DFT results

amorphous SiO2 with a surface OH density of 4.1 nm⁻², band of the Si-Cl stretch of Cl bonded to Si (mixed with the skeletal bend at SiH bonded to Cl and two O; one mode per cell) at the reacting site after the step O-SiHCl2* + H2O → O-SiHCl(OH)* + HCl (earlier: SiHCl3 binds at O-H and loses Cl as HCl), simulation cell of 1.5 nm² by r2SCAN+rVV10 (remark: such values missed their lab check in r2SCAN+rVV10; one small patch, and a learned potential made the glass; the product may have lower forms; less sure, as it couples to atoms that were held) -> harmonic normal-mode frequency 520 cm⁻¹, harmonic band position after H → D exchange 504 cm⁻¹
the gas-phase dissociation SiH3(dmae) → SiH3 + dmae, dmae: 2-dimethylaminoethoxo by ωB97M-V//ωB97X-D3(BJ) (remark: not checked against measurements) -> ΔE_diss(0 K) 4.75 eV